Mg1 Ru2 Sc3 (P4/mmm, #123) was studied in r2SCAN, where its heat of formation equals -0.51 eV/atom.

Cu1 Ir1 Rh1 Ti1 (Pmmm, #47) was studied in SOGGA11, where its heat of formation equals -0.53 eV/atom.

Ni6 Rh3 Sc2 Y1 (C2/m, #12) was studied in PET-OMat-S (machine-learned potential), where its heat of formation equals -0.41 eV/atom.

C1 In1 Sc2 (R-3m, #166) was studied in TM, where its heat of formation equals -0.60 eV/atom.

Within rMS-RPBEl, ZrTiFeAl3 (R3m) is found to have a heat of formation of -0.41 eV/atom.

Within PBEsol, ordered Rb0.5K0.5AuC2 (I4/mmm, #139) is found to have a heat of formation of 0.26 eV/atom.

Ag1 Al2 Ti1 (P-6m2, #187) was studied in PBEsol, where its heat of formation equals -0.24 eV/atom.

ordered PbS0.5Se0.25Te0.25 (P4mm, #99) was studied in PBEsol, where its heat of formation equals -0.46 eV/atom.